Relaxed structures from a DFT study of P on In's site near the interface of Al2O3 on In-terminated InP(001)

They can include metastable forms and reference structures, such as a clean host or a free molecule. Learned potentials proposed many of the starting structures, and made any amorphous part.

A periodic cell (Al58H2In55O98P49, charge -4), relaxed in r2SCAN:
262
Lattice="11.8136 0 0 0 11.8136 0 0.3338 0.4991 31.6408" pbc="T T T"
In 0.445 0.169 -0.001
O 7.898 10.846 0.063
In 9.026 3.138 0.191
In 11.46 6.297 0.202
In 6.09 0.059 0.394
In 2.738 3.451 0.379
In 2.92 9.11 1.011
In 8.864 9.213 0.969
P 4.345 5.012 1.639
P 7.362 1.857 1.679
P 1.436 1.753 1.811
P 10.242 4.718 1.792
P 7.124 7.636 1.819
P 10.572 10.842 1.845
P 1.269 7.498 1.877
P 4.506 10.726 2.024
In 5.768 3.432 3.032
In 8.874 0.363 3.192
In 11.768 3.249 3.235
In 8.686 6.224 3.213
In 2.867 6.095 3.327
In 11.776 9.2 3.322
In 2.906 0.404 3.361
In 5.952 9.139 3.445
P 4.462 1.888 4.715
P 7.276 4.711 4.719
P 10.254 7.671 4.721
P 10.273 1.828 4.764
P 1.376 4.684 4.826
P 4.311 7.69 4.792
P 1.486 10.636 4.807
P 7.418 10.733 4.788
In 11.76 0.315 6.199
In 5.889 0.374 6.207
In 2.93 3.251 6.233
In 8.776 3.284 6.212
In 5.833 6.21 6.199
In 11.725 6.221 6.221
In 8.834 9.177 6.216
In 2.918 9.164 6.304
P 1.44 1.77 7.697
P 7.347 1.808 7.742
P 4.388 4.734 7.718
P 10.259 4.748 7.709
P 1.405 7.669 7.731
P 7.329 7.695 7.675
P 10.309 10.641 7.705
P 4.423 10.678 7.703
In 11.766 3.262 9.149
In 2.909 0.293 9.175
In 8.838 0.308 9.179
In 5.867 3.28 9.204
In 2.894 6.184 9.186
In 8.792 6.231 9.171
In 11.742 9.145 9.195
In 5.877 9.173 9.17
P 4.386 1.775 10.642
P 10.314 1.793 10.649
P 4.404 7.658 10.626
P 1.415 10.629 10.634
P 1.415 4.713 10.668
P 7.353 4.755 10.668
P 10.269 7.668 10.682
P 7.377 10.624 10.65
In 5.917 0.328 12.093
In 11.769 0.29 12.134
In 2.891 3.213 12.136
In 8.858 3.295 12.132
In 2.865 9.094 12.061
In 5.876 6.212 12.158
In 11.733 6.167 12.165
In 8.811 9.147 12.185
P 4.399 10.584 13.416
P 1.437 1.733 13.626
P 7.373 1.827 13.563
P 4.39 4.693 13.567
P 1.395 7.676 13.588
P 10.272 10.669 13.614
P 10.324 4.677 13.697
P 7.355 7.649 13.678
In 3.03 12.047 14.95
In 2.793 6.067 15.011
In 5.8 9.201 15.009
In 8.842 0.401 15.109
In 5.88 3.26 15.078
In 11.703 9.137 15.099
In 11.76 3.123 15.232
In 8.89 6.196 15.207
P 4.244 7.66 16.38
P 1.681 10.466 16.447
P 7.127 10.828 16.434
P 4.603 1.523 16.452
P 1.446 4.674 16.601
P 7.336 4.671 16.647
P 10.445 1.503 16.725
P 10.425 7.647 16.688
In 8.684 9.2 17.482
In 2.986 2.989 17.633
P 3.061 9.085 17.666
In 6.057 6.534 17.914
In 8.744 2.844 18.064
In 11.202 5.325 18.335
O 1.913 8.166 18.286
O 7.113 8.176 18.524
In 5.927 12.093 18.455
In 0.979 11.781 18.59
O 1.561 1.946 18.829
O 7.702 1.242 19.124
O 4.432 3.261 19.146
H 9.22 3.772 19.442
O 8.546 10.188 19.398
O 3.584 6.015 19.629
O 2.185 10.422 19.702
O 4.217 0.622 19.765
Al 1.232 8.772 19.829
O 0.808 4.546 19.938
O 6.185 5.763 19.935
Al 7.034 9.287 19.909
O 11.312 9.263 19.877
O 5.507 10.193 19.899
Al 4.705 4.76 19.968
O 11.512 11.723 20.198
Al 1.146 2.869 20.267
Al 10.064 10.633 20.288
Al 3.834 10.787 20.362
Al 4.358 2.184 20.727
O 0.244 7.14 20.746
Al 7.951 1.35 20.918
O 11.413 2.418 20.981
O 6.252 2.119 21.097
Al 3.232 6.794 21.107
O 2.499 8.356 21.071
O 9.508 0.431 21.347
O 2.624 2.884 21.257
Al 0.592 5.552 21.323
O 7.207 8.198 21.35
Al 6.274 6.659 21.497
Al 10.99 8.386 21.504
O 4.8 3.985 21.569
O 8.54 3.014 21.701
O 9.603 9.604 21.672
Al 11.354 0.771 21.824
Al 10.286 3.26 22.079
Al 6.727 3.612 22.089
O 2.247 5.639 22.106
O 3.295 10.621 22.126
O 7.282 11.88 22.113
O 4.644 6.888 22.163
O 4.274 1.179 22.343
O 10.998 4.909 22.278
O 6.986 5.378 22.503
O 1.253 0.858 22.559
Al 3.122 4.044 22.58
O 9.897 7.382 22.586
O 0.406 9.149 22.609
Al 2.234 9.239 22.618
Al 8.479 8.556 22.662
Al 5.949 1.022 22.772
Al 8.934 11.46 22.988
Al 2.883 12.125 23.023
O 10.826 11.481 23.294
O 10.989 2.287 23.404
O 6.493 2.627 23.542
Al 10.325 5.991 23.56
O 1.627 3.715 23.742
O 2.889 8.058 23.798
Al 1.054 2.026 23.942
O 4.184 4.711 23.866
Al 3.841 6.524 23.942
O 8.505 9.939 23.873
O 7.613 7.642 23.983
Al 11.813 10.235 23.99
O 8.786 1.082 24.117
Al 7.346 5.932 24.171
O 9.017 5.117 24.332
O 1.807 10.307 24.287
O 2.806 1.25 24.542
O 6.116 12.195 24.547
O 11.76 6.326 24.561
Al 7.287 1.693 24.778
Al 1.215 5.061 24.88
O 5.277 6.762 24.929
Al 10.306 1.539 25.012
Al 2.413 8.937 25.267
Al 8.154 8.889 25.287
O 0.274 1.35 25.372
Al 5.081 4.628 25.398
O 6.848 4.73 25.356
O 2.653 5.894 25.414
O 11.015 9.501 25.385
O 6.336 9.498 25.572
O 9.458 7.522 25.716
Al 8.578 4.049 25.793
O 10.242 3.233 25.889
Al 11.39 7.72 25.857
Al 6.042 11.183 26.005
Al 3.709 1.415 26.059
O 4.66 2.975 26.111
Al 5.395 8.101 26.101
O 7.822 2.449 26.222
O 1.06 4.232 26.445
O 1.26 8.258 26.383
O 3.734 8.734 26.388
O 9.746 12.175 26.396
O 4.548 11.787 26.706
O 8.59 9.649 26.884
Al 10.279 10.443 26.88
Al 0.766 0.929 26.982
O 4.574 5.3 27.067
Al 11.411 3.545 27.208
Al 2.659 5.055 27.169
O 11.139 6.513 27.19
Al 9.374 6.595 27.212
O 6.616 7.404 27.234
O 12.084 11.12 27.22
O 2.401 1.436 27.292
O 8.777 4.961 27.31
O 6.921 12.024 27.333
Al 8.46 1.133 27.477
Al 2.61 8.053 27.777
Al 4.896 3.599 27.881
O 11.545 1.953 27.991
O 1.942 6.385 28.131
Al 5.664 6.26 28.305
Al 7.655 8.777 28.251
O 3.14 3.762 28.362
O 10.811 9.397 28.427
O 4.186 7.504 28.532
Al 5.378 12.104 28.501
O 4.909 2.02 28.602
O 8.897 2.511 28.604
O 6.348 4.502 28.562
Al 12.096 6.103 28.587
O 8.878 7.419 28.626
O 6.085 9.625 28.624
Al 8.117 4.093 28.753
O 11.698 4.39 28.789
Al 0.384 10.38 28.798
Al 3.078 1.915 28.936
O 1.982 9.5 28.861
O 9.193 11.97 28.936
Al 10.492 1.326 29.333
O 3.689 11.907 29.308
Al 5.194 8.481 29.609
Al 10.002 8.363 29.69
O 11.481 7.106 29.822
O 8.45 9.461 29.762
O 6.175 7.025 29.904
O 11.707 11.756 29.85
Al 3.021 10.475 29.968
Al 8.032 11.134 29.964
O 6.453 11.996 29.971
O 1.744 2.148 30.113
Al 0.563 3.476 30.184
O 8.643 4.733 30.268
O 10.916 2.467 30.73
O 4.16 9.337 30.719
H 4.21 3.098 30.973
O 1.224 4.759 31.198
O 2.082 10.854 31.399
O 10.322 8.431 31.455
In 7.081 5.971 31.57

A periodic cell (Al58H2In55O98P49, charge -3, net moment 1 μB), relaxed in r2SCAN:
262
Lattice="11.8136 0 0 0 11.8136 0 0.3338 0.4991 31.6408" pbc="T T T"
In 0.44 0.151 0.004
O 7.913 10.839 0.07
In 9.003 3.141 0.186
In 11.438 6.299 0.2
In 6.094 0.033 0.411
In 2.729 3.445 0.377
In 2.916 9.083 0.999
In 8.865 9.204 0.995
P 4.359 4.979 1.648
P 7.367 1.835 1.688
P 1.449 1.73 1.812
P 10.245 4.698 1.791
P 7.138 7.609 1.837
P 1.273 7.467 1.877
P 10.587 10.819 1.864
P 4.509 10.685 2.026
In 5.777 3.399 3.05
In 8.885 0.342 3.205
In 11.777 3.226 3.236
In 8.702 6.194 3.23
In 2.878 6.067 3.332
In 11.791 9.165 3.334
In 2.918 0.373 3.365
In 5.959 9.108 3.46
P 4.482 1.844 4.731
P 7.301 4.669 4.735
P 10.281 7.628 4.743
P 10.297 1.794 4.777
P 1.397 4.648 4.838
P 4.329 7.648 4.809
P 1.51 10.596 4.818
P 7.439 10.696 4.803
In 5.916 0.333 6.228
In 11.784 0.273 6.206
In 2.953 3.212 6.242
In 8.802 3.242 6.229
In 5.859 6.167 6.208
In 11.755 6.179 6.247
In 8.859 9.136 6.229
In 2.941 9.125 6.319
P 1.477 1.715 7.71
P 4.427 4.681 7.735
P 10.299 4.687 7.737
P 7.364 7.641 7.691
P 4.457 10.624 7.728
P 10.345 10.592 7.724
P 7.386 1.756 7.771
P 1.442 7.628 7.764
In 2.948 0.246 9.191
In 8.877 0.246 9.202
In 5.904 3.229 9.226
In 11.806 3.189 9.169
In 2.946 6.137 9.199
In 8.833 6.178 9.182
In 5.916 9.116 9.185
In 11.778 9.106 9.225
P 4.438 1.709 10.673
P 10.372 1.706 10.693
P 1.474 4.644 10.671
P 7.407 4.696 10.697
P 4.464 7.593 10.665
P 10.309 7.608 10.705
P 7.423 10.549 10.678
P 1.459 10.591 10.676
In 5.974 0.258 12.116
In 2.943 3.154 12.143
In 8.909 3.218 12.143
In 11.795 6.096 12.146
In 2.926 9.052 12.071
In 11.819 0.222 12.212
In 5.959 6.162 12.195
In 8.845 9.066 12.215
P 4.461 10.517 13.458
P 7.463 1.73 13.593
P 4.483 4.599 13.581
P 1.451 7.604 13.574
P 1.482 1.726 13.693
P 10.387 4.618 13.7
P 10.335 10.533 13.676
P 7.434 7.569 13.77
In 2.957 6.081 14.939
In 3.042 11.961 14.956
In 8.932 0.302 15.14
In 5.989 3.177 15.097
In 11.759 8.972 15.148
In 5.866 9.147 15.065
In 11.745 3.092 15.276
In 8.984 6.071 15.277
P 4.661 1.436 16.43
P 1.615 10.438 16.441
P 4.284 7.619 16.451
P 7.262 10.733 16.482
P 1.587 4.674 16.555
P 7.473 4.514 16.689
P 10.541 1.421 16.787
P 10.567 7.442 16.834
P 3.082 9.122 17.502
In 3.05 2.883 17.599
In 8.818 9.085 17.556
In 6.214 6.47 17.842
In 8.921 2.864 18.117
O 1.887 8.239 18.325
In 6.032 0.303 18.439
In 0.726 11.951 18.409
In 1.096 6.158 18.574
O 7.199 8.14 18.553
O 1.541 2.012 18.789
O 7.756 1.349 19.145
O 4.36 3.4 19.122
H 9.591 3.926 19.314
O 8.552 10.23 19.38
O 2.241 10.698 19.595
O 4.321 0.754 19.74
O 3.141 6.032 19.684
Al 1.333 9.201 19.763
O 5.523 10.27 19.838
O 0.697 4.565 19.931
O 5.895 5.942 19.907
Al 7.032 9.312 19.88
O 11.385 9.297 19.852
Al 4.471 4.9 19.964
Al 1.093 2.884 20.234
O 11.496 11.746 20.21
Al 10.047 10.671 20.301
Al 3.869 10.949 20.32
O 11.971 6.997 20.624
Al 4.354 2.303 20.706
Al 7.918 1.423 20.936
O 11.379 2.446 20.987
O 2.376 8.486 21.038
O 6.222 2.24 21.09
O 2.554 2.938 21.231
Al 3.003 6.885 21.206
O 7.134 8.248 21.349
O 9.466 0.456 21.358
Al 0.448 5.478 21.401
Al 11.012 8.349 21.424
O 4.678 4.076 21.54
Al 6.145 6.744 21.489
O 9.613 9.543 21.588
O 8.503 3.067 21.696
Al 11.327 0.795 21.838
Al 10.234 3.255 22.101
Al 6.696 3.69 22.099
O 4.494 6.906 22.125
O 3.278 10.693 22.085
O 7.228 11.968 22.11
O 2.093 5.666 22.181
O 4.234 1.277 22.32
O 10.903 4.887 22.36
O 6.877 5.457 22.485
O 9.898 7.374 22.543
O 1.222 0.889 22.555
Al 3.046 4.069 22.587
Al 8.482 8.562 22.616
O 0.366 9.13 22.587
Al 2.192 9.328 22.632
Al 5.898 1.097 22.78
Al 2.863 0.379 22.985
Al 8.885 11.529 23.002
O 10.786 11.48 23.27
O 10.949 2.266 23.401
O 6.446 2.692 23.551
Al 10.225 6.028 23.613
O 1.582 3.714 23.752
O 2.848 8.085 23.758
O 8.499 9.971 23.813
O 4.133 4.718 23.878
Al 1.015 2.027 23.957
Al 3.795 6.54 23.988
O 7.629 7.682 23.956
Al 11.746 10.216 23.962
O 8.74 1.132 24.126
Al 7.176 6.015 24.197
O 8.896 5.159 24.336
O 1.749 10.308 24.256
O 6.063 0.433 24.543
O 2.772 1.238 24.541
O 11.706 6.337 24.564
Al 7.236 1.738 24.79
O 5.315 6.853 24.82
Al 1.169 5.087 24.871
Al 10.264 1.576 25.036
Al 2.372 8.946 25.245
Al 8.153 8.924 25.248
O 12.048 1.373 25.386
Al 5.036 4.476 25.375
O 6.768 4.734 25.35
O 2.605 5.944 25.389
O 10.976 9.512 25.379
O 6.334 9.536 25.532
O 9.446 7.53 25.693
Al 8.519 4.089 25.782
O 10.206 3.275 25.878
Al 11.36 7.731 25.859
Al 6.021 11.206 25.995
Al 3.666 1.357 26.069
O 4.64 2.89 26.112
Al 5.388 8.144 26.058
O 7.786 2.482 26.229
O 3.711 8.73 26.341
O 1.039 4.248 26.433
O 1.23 8.274 26.371
O 9.709 12.196 26.39
O 4.515 11.746 26.709
O 8.569 9.664 26.858
Al 10.251 10.461 26.881
Al 0.726 0.935 26.992
O 4.536 5.264 26.991
Al 11.384 3.563 27.203
Al 2.63 5.055 27.161
O 11.109 6.517 27.188
Al 9.344 6.608 27.197
O 6.593 7.409 27.18
O 12.044 11.126 27.216
O 2.369 1.413 27.301
O 8.725 4.983 27.304
O 6.893 12.045 27.323
Al 8.43 1.152 27.485
Al 2.585 8.053 27.749
Al 4.865 3.578 27.883
O 11.507 1.968 27.986
O 1.914 6.389 28.114
Al 5.639 6.257 28.246
Al 7.627 8.791 28.225
O 3.116 3.755 28.345
O 10.781 9.401 28.422
O 6.305 4.505 28.534
O 4.166 7.487 28.478
Al 5.361 12.079 28.513
O 4.885 2.002 28.608
O 8.859 2.524 28.605
Al 12.07 6.11 28.584
O 8.846 7.434 28.605
O 6.038 9.626 28.569
Al 8.078 4.103 28.746
O 11.683 4.395 28.786
O 1.96 9.497 28.838
Al 0.359 10.378 28.793
Al 3.057 1.898 28.944
O 9.179 11.98 28.93
Al 10.479 1.329 29.34
O 3.669 11.892 29.315
Al 5.166 8.471 29.564
Al 9.968 8.366 29.683
O 8.411 9.466 29.739
O 6.157 7.025 29.849
O 11.453 7.109 29.818
O 11.694 11.758 29.846
Al 2.997 10.456 29.96
Al 8.035 11.139 29.975
O 6.444 11.973 29.979
O 1.72 2.141 30.11
Al 0.546 3.477 30.185
O 8.598 4.737 30.266
O 10.894 2.474 30.727
O 4.137 9.307 30.691
H 4.183 3.111 30.939
O 1.214 4.755 31.197
O 10.295 8.434 31.445
O 2.064 10.825 31.395
In 7.056 5.988 31.54

A periodic cell (Al58H2In55O98P49, charge -2), relaxed in r2SCAN:
262
Lattice="11.8136 0 0 0 11.8136 0 0.3338 0.4991 31.6408" pbc="T T T"
In 0.383 0.131 0.033
In 6.424 5.617 0.039
O 7.532 10.618 0.021
In 8.98 3.044 0.228
In 2.704 3.218 0.232
In 11.588 6.191 0.18
In 5.948 0.083 0.354
In 8.813 9.133 0.655
In 2.876 9.131 0.959
P 4.471 4.67 1.535
P 7.373 1.722 1.683
P 10.294 4.619 1.733
P 7.284 7.417 1.729
P 10.508 10.694 1.726
P 1.468 1.649 1.81
P 1.378 7.393 1.823
P 4.499 10.65 2.02
In 5.865 3.215 3.146
In 8.924 0.227 3.167
In 11.791 3.139 3.214
In 3.06 6.042 3.208
In 8.818 6.066 3.245
In 11.774 9.083 3.225
In 5.944 8.959 3.299
In 2.911 0.287 3.392
P 4.499 1.728 4.731
P 10.326 1.694 4.726
P 1.537 4.579 4.664
P 7.357 4.593 4.718
P 10.339 7.55 4.682
P 1.477 10.496 4.747
P 7.467 10.511 4.651
P 4.42 7.547 4.753
In 11.868 6.083 6.137
In 5.971 0.169 6.153
In 11.809 0.191 6.198
In 2.986 3.149 6.223
In 8.857 3.147 6.214
In 5.931 6.082 6.227
In 2.96 9.045 6.232
In 8.9 9.043 6.189
P 10.387 4.623 7.631
P 4.487 10.518 7.641
P 1.511 1.647 7.662
P 7.414 1.636 7.671
P 4.461 4.608 7.696
P 1.489 7.546 7.664
P 7.425 7.573 7.666
P 10.363 10.508 7.674
In 2.999 0.161 9.144
In 11.852 3.144 9.143
In 8.936 6.105 9.143
In 8.898 0.174 9.171
In 5.949 3.119 9.17
In 2.984 6.093 9.161
In 5.947 9.047 9.164
In 11.826 9.017 9.166
P 4.481 1.62 10.615
P 10.397 1.652 10.61
P 1.498 4.633 10.619
P 7.464 4.614 10.586
P 4.478 7.548 10.614
P 1.51 10.492 10.598
P 7.439 10.5 10.636
P 10.385 7.547 10.671
In 2.99 3.13 12.056
In 8.948 3.162 12.096
In 6.009 6.095 12.1
In 2.953 8.987 12.094
In 5.984 11.988 12.134
In 11.855 11.963 12.112
In 11.886 6.092 12.196
In 8.893 9.023 12.169
P 1.506 1.684 13.521
P 4.546 4.542 13.475
P 4.47 10.448 13.492
P 7.491 1.687 13.55
P 10.4 4.59 13.637
P 7.416 7.557 13.64
P 10.392 10.499 13.61
P 1.558 7.551 13.672
In 3.067 12.021 14.895
In 3.194 6.031 15.034
In 11.826 3.052 15.141
In 6.008 3.154 15.055
In 8.972 6.12 15.147
In 5.806 8.977 15.13
In 8.918 12.014 15.081
In 11.829 9.011 15.191
P 4.746 1.383 16.394
P 1.745 4.418 16.401
P 7.26 10.66 16.448
P 1.441 10.821 16.419
P 7.478 4.556 16.612
P 4.355 7.557 16.643
P 10.392 1.568 16.686
P 10.51 7.444 16.703
In 8.811 9.038 17.547
In 3.115 2.722 17.652
In 6.241 6.434 17.835
P 2.708 9.756 17.956
In 8.852 2.985 18.133
In 0.33 0.375 18.262
In 1.101 5.909 18.349
O 1.513 8.773 18.266
In 6.134 12.083 18.4
O 7.274 8.046 18.617
O 1.541 1.959 18.863
O 7.793 1.391 19.152
O 4.438 3.3 19.151
O 2.66 10.736 19.212
H 9.621 3.973 19.326
O 8.521 10.204 19.397
O 3.362 5.943 19.641
Al 0.722 8.144 19.723
O 4.496 0.742 19.757
O 6.072 5.822 19.931
Al 7.066 9.243 19.907
O 5.587 10.199 19.858
Al 4.622 4.808 19.956
O 11.037 9.085 19.997
O 0.745 4.516 20.06
O 11.512 11.589 20.159
Al 1.153 2.85 20.319
Al 9.986 10.589 20.33
Al 4.027 10.956 20.332
Al 4.419 2.244 20.745
O 2.216 8.336 20.883
Al 7.958 1.409 20.952
O 11.403 2.376 21.015
Al 3.092 6.84 21.08
O 11.805 7.067 21.073
O 6.263 2.184 21.161
O 9.508 0.463 21.336
O 2.642 2.883 21.287
O 7.13 8.234 21.425
Al 0.481 5.482 21.465
Al 6.191 6.699 21.489
O 4.777 4.037 21.569
O 8.526 3.065 21.708
Al 10.818 8.422 21.699
Al 11.346 0.71 21.762
O 9.457 9.718 21.818
O 3.161 10.644 21.939
Al 10.258 3.232 22.109
Al 6.71 3.681 22.122
O 4.535 6.961 22.098
O 7.283 11.938 22.143
O 2.182 5.681 22.159
O 4.265 1.107 22.342
O 10.883 4.884 22.384
Al 2.102 9.257 22.422
O 6.93 5.458 22.545
O 1.199 0.878 22.552
Al 3.09 4.082 22.585
O 9.717 7.445 22.743
O 0.307 9.211 22.677
Al 5.941 1.078 22.791
Al 8.32 8.632 22.787
Al 8.92 11.467 23.001
Al 2.814 12.096 23.023
O 10.799 11.541 23.296
O 10.951 2.372 23.489
O 6.475 2.702 23.582
Al 10.231 6.016 23.616
O 1.572 3.757 23.739
O 2.798 8.142 23.679
O 4.145 4.795 23.84
Al 0.986 2.061 23.932
Al 3.744 6.597 23.879
O 8.419 10.017 23.997
Al 11.806 10.343 24.023
O 7.486 7.726 24.135
O 8.77 1.117 24.155
Al 7.293 5.996 24.222
O 1.818 10.462 24.227
O 2.749 1.324 24.509
O 8.934 5.193 24.457
O 6.093 0.455 24.566
O 11.692 6.385 24.565
Al 7.28 1.751 24.794
Al 1.141 5.109 24.858
O 5.154 6.834 24.941
Al 10.253 1.627 25.063
Al 2.385 9.037 25.154
O 12.036 1.426 25.41
Al 4.991 4.78 25.391
O 6.76 4.834 25.441
O 2.584 5.949 25.374
Al 8.107 8.964 25.401
O 10.985 9.6 25.404
O 6.298 9.602 25.708
O 9.426 7.608 25.8
Al 8.474 4.118 25.905
Al 11.358 7.803 25.852
Al 3.619 1.546 26.027
O 10.15 3.306 25.976
Al 5.974 11.299 26.022
O 4.519 3.137 26.117
Al 5.358 8.17 26.106
O 7.737 2.503 26.275
O 1.248 8.355 26.306
O 3.698 8.852 26.293
O 9.689 0.456 26.493
O 0.992 4.322 26.46
O 4.488 11.944 26.712
Al 10.271 10.523 26.893
Al 0.701 1.022 27.015
O 8.607 9.707 26.993
Al 2.606 5.152 27.115
O 4.495 5.451 27.084
Al 11.358 3.608 27.238
O 11.147 6.55 27.174
Al 9.388 6.608 27.244
O 12.045 11.208 27.239
O 2.329 1.561 27.291
O 6.615 7.526 27.308
O 8.686 5.02 27.45
O 6.84 12.089 27.386
Al 8.367 1.228 27.572
Al 2.605 8.195 27.691
Al 4.787 3.755 27.869
O 11.465 2.019 28.06
O 1.988 6.515 28.087
Al 5.593 6.378 28.3
O 3.04 3.897 28.381
Al 7.838 8.764 28.354
O 10.891 9.369 28.396
Al 5.303 0.52 28.478
Al 0.342 6.148 28.526
O 4.254 7.765 28.451
O 4.827 2.196 28.594
O 6.213 4.644 28.609
O 8.707 2.633 28.749
O 8.957 7.382 28.721
O 11.653 4.466 28.812
O 2.006 9.603 28.809
Al 0.392 10.425 28.782
Al 3.009 2.033 28.919
Al 7.933 4.207 28.908
O 6.451 9.722 29.007
O 9.035 12.032 29.03
O 3.634 12.036 29.288
Al 10.427 1.283 29.379
Al 5.25 8.612 29.644
Al 10.182 8.326 29.712
O 11.629 7.12 29.808
O 8.728 9.473 29.881
Al 3.014 10.577 29.93
Al 7.762 11.01 29.871
O 11.654 11.767 29.861
O 6.335 12.174 29.944
O 6.045 7.054 29.987
O 1.696 2.198 30.131
Al 0.491 3.494 30.167
O 8.111 4.769 30.623
O 10.841 2.493 30.731
O 4.176 9.467 30.686
H 4.247 2.899 30.895
O 1.239 4.722 31.203
O 2.046 10.866 31.361
O 10.458 8.286 31.494
